Calculated properties

Compound; Symmetry; Case; Functional; Remark; Result
monoclinic Ca2LaRuO6; Pc; -; HSE06 hybrid DFT; -; "electronic permittivity 4.67; refractive index 2.16; birefringence 0.047; reflectance below the gap 0.135; electronic polarisability 17.4 Å³ per formula unit"
Er2Si2O7; C2/m; -; r2SCAN meta-GGA; -; "rms displacement along one axis at 0 K (Er) 0.030 Å; rms displacement along one axis at 0 K (Si) 0.039 Å; rms displacement along one axis at 0 K (O) 0.057 Å"
monoclinic OsSbSe; P2_1/c; electrons; r2SCAN + spin-orbit coupling; The undoped crystal's own electrons and holes change the coefficient by 10 μV/K or more up to 10¹⁸ per cm³ at 900 K, and the second set's often at heavier doping and lower temperature too. Those values hang on the gap, and on giving electrons and holes the same relaxation time. r2SCAN usually makes a gap too narrow. HSE06 gives these bands a gap of 1.63 eV; "Seebeck coefficient at 300 K (doping 1e+18 per cm³) -659 μV/K; Seebeck coefficient at 300 K (doping 1e+19 per cm³) -462 μV/K; Seebeck coefficient at 300 K (doping 1e+20 per cm³) -283 μV/K; Seebeck coefficient at 300 K (doping 1e+21 per cm³) -143 μV/K"
orthorhombic Y3BiO6; Cmc2_1; holes; HSE06 + spin-orbit coupling; -; "highest power factor over relaxation time (300 K) 4.3 ×10¹⁰ W/(m K² s); highest power factor over relaxation time (600 K) 9.0 ×10¹⁰ W/(m K² s); highest power factor over relaxation time (900 K) 12 ×10¹⁰ W/(m K² s)"